DFT-r2SCAN predicts that BeGa3SbTe4 in #1 has a density of 5.38 g/cm³, an energy above competing phases of 19 meV/atom and a cohesive energy of 3.04 eV/atom.
DFT-r2SCAN predicts that manganese chromate in #63 has a density of 3.88 g/cm³, an energy above competing phases of 121 meV/atom and a cohesive energy of 4.99 eV/atom.
DFT-r2SCAN predicts that Cs2PbCuF6 in I4/mmm has a density of 5.89 g/cm³ and a cohesive energy of 3.86 eV/atom.
DFT-r2SCAN gives LiBiPoI2 in #160 a density of 5.95 g/cm³, an energy above competing phases of 24 meV/atom and a cohesive energy of 2.46 eV/atom.
DFT-PBE gives SrRu2C2 in I4/mmm a density of 6.73 g/cm³, a cohesive energy of 6.05 eV/atom and a states at Fermi level of 0.42 per eV per atom.
DFT-r2SCAN gives ThIr3Si2 in #191 a density of 14.48 g/cm³, an energy above competing phases of 197 meV/atom, a cohesive energy of 6.97 eV/atom and a states at Fermi level of 0.69 per eV per atom.
r2SCAN+U gives Li4Ge3O8 in #213 (no spin) a density of 4.57 g/cm³.
DFT-r2SCAN gives rubidium hexafluoronickelate(IV) in #164 a density of 4.15 g/cm³, an energy above competing phases of 16 meV/atom and a cohesive energy of 3.75 eV/atom.